Computed values

O monovacancy near the interface of Al<sub>2</sub>O<sub>3</sub>-capped, As-terminated GaAs(001), a-Al<sub>2</sub>O<sub>3</sub> region, 4.7 Å from interface 1 (top face of As-terminated GaAs(001) facing Al<sub>2</sub>O<sub>3</sub>), 2-fold coordinated to Al
functional: HISS
remark: one site in one model; one charge is only metastable; a lower structure may be missing; the same calculation in HSE06 missed its lab check
defect transition level (+2/+1) above E<sub>V</sub> of GaAs: -0.09 eV
defect transition level (+2/0) above E<sub>V</sub> of GaAs: -0.44 eV